Calculated properties

r2SCAN meta-GGA run on α-ThSi2-type lanthanum disilicide (space group I4_1/amd), Sr-on-La substitution (Sr(La)), substitution level 1/10 finished: energy of substitution = 0.84 eV
PBE+D3(BJ) run on AlGaAs2 (space group P4/mmm), Zn-on-Al substitution (Zn(Al)), substitution level 1/8 (remark: doubtful: it includes the strain energy of another functional's geometry) finished: energy of substitution = 0.59 eV
r2SCAN meta-GGA run on CaCuP (space group P6_3/mmc), S-on-P substitution (S(P)), substitution level 1/8 finished: energy of substitution = 0.02 eV
PET-OMat-S (machine-learned potential) run on Nb (niobium), substitutional vanadium, substitution level 1/32 finished: energy of substitution = 0.28 eV
DFT (PBE) run on PbHfO3 (space group Pbam), In substituting for Pb (4-fold site), 1 in 8 (remark: doubtful: it includes the strain energy of another functional's geometry) finished: energy of substitution = 0.92 eV
DFT (PBE) run on WIr3O8 (space group Immm), Al-on-Ir substitution (Al(Ir)) (site 1 of 2), substitution level 1/6 finished: energy of substitution = -5.63 eV
DFT (PBE) run on TaNbO5 (space group Pm), W-on-Nb substitution (W(Nb)), substitution level 1/4 finished: energy of substitution = 2.31 eV
r2SCAN meta-GGA run on FeB-type titanium monosilicide, As-on-Si substitution (As(Si)), substitution level 1/16 (remark: doubtful: it includes the strain energy of another functional's geometry) finished: energy of substitution = 0.25 eV